Simulation summary

An In–Ti defect pair (InHf–TiHf) in monoclinic hafnium dioxide [P2₁/c] (charge 0, spin 1/2, about C1 symmetry, nucleus: O with 3 Hf at 2.04 to 2.15 Å, 2.67 Å from the atom with the most spin) was studied in r²SCAN on HSE06 geometries (remark: a lower, rearranged state exists; in a test radical the isotropic part was over 25% off the all-electron value), where its isotropic ¹⁷O hyperfine constant A_iso equals -13.4 MHz and its anisotropic ¹⁷O hyperfine coupling constant b (A∥ = a + 2b) equals -11.4 MHz.

A C–F defect pair (CO–FO) in ordered Hf₀.₅Zr₀.₅O₂ [Pc] (polar orthorhombic phase, Hf and Zr in alternate (001) planes, charge 0, spin 1/2, on the O site with 1 Hf and 2 Zr at a mean 2.11 Å and the O site with 2 Hf and 2 Zr at a mean 2.19 Å, about C1 symmetry, nucleus: O with 2 Zr at 2.00 to 2.19 Å and 1 Hf at 2.16 Å, 2.81 Å from the atom with the most spin) was studied in DD-PBE0 on HSE06 geometries (remark: this charge is never the stable one), where its isotropic ¹⁷O hyperfine constant A_iso equals -7.93 MHz, its anisotropic ¹⁷O hyperfine coupling constant b (A∥ = a + 2b) equals -3.08 MHz, its electric quadrupole interaction constant eQV_zz/h of O-17 equals 1.52 MHz and its integrated spin magnetization in the atom's Voronoi volume equals 0.019 electrons.